KMg₃AlSi₃O₁₀(OH)₂ in P1, #1 by r2SCAN -> nearest neighbours (H–O) 0.96 Å, nearest neighbours (Si–O) 1.59 Å, nearest neighbours (Al–O) 1.73 Å, nearest neighbours (Mg–O) 2.00 Å, nearest neighbours (K–O) 2.73 Å